Formula, Symmetry, System, Theory, Specific surface energy [J m-2]
Ti2Mo2Rh, I4/mmm, "(110) surface, 6.6 Å film", PET-OMat-S (machine-learned potential), 2.33